At the r²SCAN with HSE06 band edges level, the point defect Mg_Al in strontium monoaluminate in P21, monoclinic (Wyckoff site 2a, (x, y, z) = (0.29, 0.66, 0.81), atomic chemical potentials minimizing the defect formation energy) shows a ΔHf (EF = E_VBM + Eg/2) of 0.89 eV.
According to r²SCAN with HSE06 band edges, the point defect N_O in LaBiCu2O2S2 in P4mm, tetragonal (at the allowed chemical potentials that minimize its formation energy) has a ΔHf (EF = E_VBM + Eg/2) of 2.67 eV.
At the r²SCAN with HSE06 band edges level, the point defect Dy_Rb in RbDyO2 in R-3m, rhombohedral (at the allowed chemical potentials that minimize its formation energy) (remark: further charges may be stable) shows a ΔHf (EF = E_VBM + Eg/2) of 0.87 eV.
At the r²SCAN with HSE06 band edges level, the point defect V_Ge in Na2Ge3P3 in C2/m, monoclinic (Wyckoff position 4i (0.33, 0, 0.24), at the chemical potential limit that most favours the defect) (remark: further charges may be stable) shows a ΔHf (EF = E_VBM + Eg/2) of 1.45 eV.
According to r²SCAN+rVV10 with HSE06 band edges, the point defect Sb_Se in barium diselenide in C2/c, monoclinic (at the allowed chemical potentials that minimize its formation energy) has a ΔHf (EF = E_VBM + Eg/2) of 2.16 eV.
At the r²SCAN with HSE06 band edges level, the point defect F_i in ZnPdF6 in R-3, rhombohedral (at the allowed chemical potentials that minimize its formation energy) shows a ΔHf (EF = E_VBM + Eg/2) of 2.64 eV.
According to r²SCAN with HSE06 band edges, the point defect Mg_Sc in BaCuScS3 in Cmcm, orthorhombic (at the allowed chemical potentials that minimize its formation energy) has a ΔHf (EF = E_VBM + Eg/2) of -0.14 eV.
At the r²SCAN with HSE06 band edges level, interstitial H in MgSc2S4 in Fd-3m (in the growth that favours it most) shows a ΔHf (EF = E_VBM + Eg/2) of 1.42 eV.
According to r²SCAN with HSE06 band edges, the point defect V_Zn in Cd2ZnS3 in Imm2, orthorhombic (at the allowed chemical potentials that minimize its formation energy) (remark: further charges may be stable) has a ΔHf (EF = E_VBM + Eg/2) of 2.03 eV.
At the r²SCAN with HSE06 band edges level, N on O's site in Bi12TiO20 in I23 (site 8c at 0.19 0.19 0.19, in the growth that favours it most) shows a ΔHf (EF = E_VBM + Eg/2) of 2.77 eV.
According to r²SCAN+rVV10 with HSE06 band edges, Ti on Nb's site in Au3NbTe4 in P-43m (in the growth that favours it most) has a ΔHf (EF = E_VBM + Eg/2) of -0.01 eV.
At the r²SCAN with HSE06 band edges level, the point defect F_O in beta-gallium sesquioxide in C2/m, monoclinic (Wyckoff position 4i (0.16, 0, 0.61), at the chemical potential limit that most favours the defect) shows a ΔHf (EF = E_VBM + Eg/2) of -0.92 eV.
At the r²SCAN with HSE06 band edges level, the point defect V_O in double perovskite Ca2ScSbO6 (Wyckoff position 4e (0.36, 0.21, 0.05), at the chemical potential limit most favorable to the defect) (remark: further charges may be stable) shows a ΔHf (EF = E_VBM + Eg/2) of 1.93 eV.
According to r²SCAN with HSE06 band edges, the point defect Cl_O in Nb2O2(SO4)3 in Pna21, orthorhombic (Wyckoff site 4a, (x, y, z) = (0.12, 0.65, 0.23), atomic chemical potentials minimizing the defect formation energy) (remark: further charges may be stable) has a ΔHf (EF = E_VBM + Eg/2) of 0.26 eV.
At the r²SCAN+rVV10 with HSE06 band edges level, the point defect N_Se in Ba2AsSe3Br in Pnma, orthorhombic (Wyckoff position 8d at (0.21, 0.0, 0.42), chemical potential limit that minimizes the defect formation energy) shows a ΔHf (EF = E_VBM + Eg/2) of 3.08 eV.
According to r²SCAN with HSE06 band edges, the point defect H_i in KNa2P3O9 in P-1, triclinic (at the allowed chemical potentials that minimize its formation energy) has a ΔHf (EF = E_VBM + Eg/2) of 1.62 eV.